Relaxed structures from a DFT study of the reaction Si2H6(g) → SiH3* + SiH3* (dissociative adsorption; SiH3 goes to the In atom and SiH3 to the Sb atom) at two bonded surface atoms (bare In and bare Sb) on clean InSb(110)

They can include metastable forms and reference structures, such as a clean host or a free molecule. Learned potentials proposed many of the starting structures, and made any amorphous part.

A slab (H18In30Sb30Si2), relaxed in r2SCAN+rVV10 with the first 24 atoms held:
80
Lattice="13.8336 0 0 0 13.0424 0 0 0 27.5" pbc="T T F"
H 0 1.01 6
H 4.611 1.01 6
H 9.222 1.01 6
H 2.306 3.898 6.024
H 6.917 3.898 6.024
H 11.528 3.898 6.024
H 0 7.532 6
H 4.611 7.532 6
H 9.222 7.532 6
H 2.306 10.419 6.024
H 6.917 10.419 6.024
H 11.528 10.419 6.024
In 0 0 7.429
In 4.611 0 7.429
In 9.222 0 7.429
Sb 2.306 4.891 7.429
Sb 6.917 4.891 7.429
Sb 11.528 4.891 7.429
In 0 6.521 7.429
In 4.611 6.521 7.429
In 9.222 6.521 7.429
Sb 2.306 11.412 7.429
Sb 6.917 11.412 7.429
Sb 11.528 11.412 7.429
In 2.305 3.162 9.684
In 6.918 3.166 9.688
In 11.525 3.166 9.688
In 2.305 9.688 9.688
In 6.919 9.688 9.688
In 11.524 9.688 9.687
Sb 4.612 1.534 9.758
Sb 9.222 1.532 9.76
Sb 13.831 1.533 9.758
Sb 4.612 8.057 9.753
Sb 9.222 8.051 9.76
Sb 13.831 8.057 9.752
Sb 2.305 4.75 12.033
Sb 6.918 4.751 12.043
Sb 11.525 4.751 12.044
In 4.612 6.388 12.005
In 9.221 6.397 12.028
In 13.832 6.388 12.004
Sb 2.304 11.291 12.033
Sb 6.92 11.285 12.036
Sb 11.522 11.285 12.035
In 4.615 12.927 12.028
In 9.221 12.935 12.039
In 13.827 12.927 12.029
Sb 13.828 1.549 14.318
Sb 4.613 1.55 14.317
Sb 9.222 1.556 14.333
Sb 0.001 8.066 14.269
Sb 4.607 8.065 14.272
Sb 9.221 8.069 14.31
In 2.303 3.193 14.43
In 2.304 9.708 14.408
In 6.91 9.708 14.415
In 11.532 9.708 14.415
In 6.914 3.208 14.453
In 11.529 3.209 14.455
In 9.219 5.938 16.12
In 0.01 5.978 16.128
In 4.597 5.973 16.128
In 4.623 12.439 16.099
In 9.221 12.429 16.102
In 13.819 12.437 16.099
Sb 2.303 4.547 16.919
Sb 6.904 4.578 16.948
Sb 11.536 4.583 16.948
Sb 6.914 11.047 16.928
Sb 11.527 11.046 16.927
Sb 2.305 11.071 16.91
H 0.565 7.897 17.641
H 4.018 7.916 17.654
Si 1.112 7.938 19.036
Si 3.461 7.923 19.045
H 0.582 6.743 19.744
H 3.969 6.702 19.723
H 3.999 9.121 19.736
H 0.58 9.163 19.684

A slab (H18In30Sb30Si2), relaxed in r2SCAN+rVV10 with the first 24 atoms held:
80
Lattice="13.8336 0 0 0 13.0424 0 0 0 27.5" pbc="T T F"
H 0 1.01 6
H 4.611 1.01 6
H 9.222 1.01 6
H 2.306 3.898 6.024
H 6.917 3.898 6.024
H 11.528 3.898 6.024
H 0 7.532 6
H 4.611 7.532 6
H 9.222 7.532 6
H 2.306 10.419 6.024
H 6.917 10.419 6.024
H 11.528 10.419 6.024
In 0 0 7.429
In 4.611 0 7.429
In 9.222 0 7.429
Sb 2.306 4.891 7.429
Sb 6.917 4.891 7.429
Sb 11.528 4.891 7.429
In 0 6.521 7.429
In 4.611 6.521 7.429
In 9.222 6.521 7.429
Sb 2.306 11.412 7.429
Sb 6.917 11.412 7.429
Sb 11.528 11.412 7.429
In 2.306 3.165 9.686
In 6.92 3.162 9.683
In 11.531 3.163 9.682
Sb 4.612 8.058 9.748
In 2.306 9.687 9.684
In 6.918 9.686 9.685
In 11.53 9.685 9.685
Sb 0.003 1.532 9.758
Sb 4.613 1.534 9.758
Sb 9.226 1.533 9.756
Sb 0.002 8.052 9.761
Sb 9.224 8.053 9.76
Sb 2.307 4.751 12.04
Sb 6.92 4.753 12.031
Sb 11.53 4.755 12.031
In 0.002 6.396 12.029
In 4.613 6.389 11.999
In 9.225 6.396 12.026
Sb 2.308 11.284 12.031
Sb 6.919 11.286 12.029
Sb 11.53 11.284 12.032
In 0.003 12.925 12.03
In 4.612 12.928 12.031
In 9.225 12.928 12.028
Sb 0.007 1.549 14.316
Sb 4.614 1.548 14.322
Sb 9.219 1.553 14.314
Sb 0.005 8.068 14.311
Sb 4.613 8.068 14.259
Sb 9.227 8.07 14.308
In 2.311 3.201 14.442
In 6.913 3.206 14.432
In 11.53 3.19 14.421
In 2.313 9.711 14.411
In 6.915 9.71 14.406
In 11.532 9.713 14.414
In 0.013 5.927 16.107
In 9.231 5.931 16.104
In 4.618 5.99 16.126
In 0.004 12.439 16.098
In 4.62 12.436 16.105
In 9.231 12.444 16.098
Sb 2.326 4.564 16.933
Sb 6.917 4.564 16.926
Sb 11.535 4.551 16.92
Sb 2.311 11.055 16.918
Sb 6.928 11.053 16.914
Sb 11.533 11.062 16.919
H 4.466 7.826 17.671
Si 4.295 8.062 19.146
H 4.655 9.48 19.395
H 2.861 7.84 19.452
H 7.072 6.742 19.912
H 5.22 5.201 20.178
Si 5.663 6.605 20.36
H 5.576 6.967 21.798

A slab (H18In30Sb30Si2), relaxed in r2SCAN+rVV10 with the first 24 atoms held:
80
Lattice="13.8336 0 0 0 13.0424 0 0 0 27.5" pbc="T T F"
H 0 1.01 6
H 4.611 1.01 6
H 9.222 1.01 6
H 2.306 3.898 6.024
H 6.917 3.898 6.024
H 11.528 3.898 6.024
H 0 7.532 6
H 4.611 7.532 6
H 9.222 7.532 6
H 2.306 10.419 6.024
H 6.917 10.419 6.024
H 11.528 10.419 6.024
In 0 0 7.429
In 4.611 0 7.429
In 9.222 0 7.429
Sb 2.306 4.891 7.429
Sb 6.917 4.891 7.429
Sb 11.528 4.891 7.429
In 0 6.521 7.429
In 4.611 6.521 7.429
In 9.222 6.521 7.429
Sb 2.306 11.412 7.429
Sb 6.917 11.412 7.429
Sb 11.528 11.412 7.429
In 2.303 3.164 9.685
In 6.917 3.165 9.687
In 11.527 3.167 9.688
In 2.304 9.687 9.687
In 6.917 9.686 9.685
In 11.527 9.686 9.685
Sb 4.61 1.533 9.758
Sb 9.223 1.533 9.759
Sb 13.831 1.532 9.758
Sb -0.001 8.054 9.76
Sb 4.61 8.056 9.753
Sb 9.222 8.054 9.758
Sb 2.302 4.758 12.032
Sb 6.917 4.759 12.035
Sb 11.526 4.761 12.037
In -0.001 6.402 12.031
In 4.61 6.395 12.009
In 9.22 6.403 12.027
Sb 2.304 11.281 12.035
Sb 6.916 11.279 12.035
Sb 11.523 11.279 12.034
In 4.612 12.921 12.025
In 9.219 12.924 12.029
In 13.829 12.919 12.024
Sb 9.215 1.548 14.316
Sb 13.829 1.548 14.305
Sb 4.618 1.553 14.306
Sb 0.001 8.071 14.318
Sb 4.607 8.065 14.282
Sb 9.218 8.069 14.315
In 2.304 3.187 14.415
In 6.918 3.208 14.434
In 11.523 3.192 14.424
In 2.311 9.714 14.424
In 6.908 9.711 14.423
In 11.525 9.713 14.421
In 9.219 5.925 16.11
In 13.829 5.921 16.104
In 4.604 5.975 16.139
In 9.214 12.437 16.102
In 13.827 12.446 16.095
In 4.615 12.452 16.096
Sb 2.301 4.538 16.91
Sb 11.525 4.544 16.928
Sb 6.909 4.559 16.934
Sb 2.308 11.082 16.919
Sb 6.907 11.059 16.929
Sb 11.525 11.064 16.925
H 4.506 7.648 17.873
H 2.211 7.753 18.57
Si 3.603 7.704 19.079
H 4.578 4.717 19.647
H 3.93 8.973 19.777
Si 4.003 5.832 20.438
H 2.732 5.391 21.066
H 4.962 6.205 21.509
